{"formula": "reaction of one gaseous WOF4 with one gaseous CH3OH to give solid tungsten plus one gaseous CO2 and 4 gaseous HF", "xc": "RPBE//rev-vdW-DF2", "remark": "this method missed its lab check, putting depositions too far uphill", "ZPE-uncorrected reaction energy (electronic energies only) [eV]": 2.81, "Gibbs free energy change at 200 °C for gaseous reactants and products each at 1 bar [eV]": 0.84, "Gibbs free energy change at 300 °C for gaseous reactants and products each at 1 bar [eV]": 0.46, "Gibbs free energy change at 400 °C for gaseous reactants and products each at 1 bar [eV]": 0.08}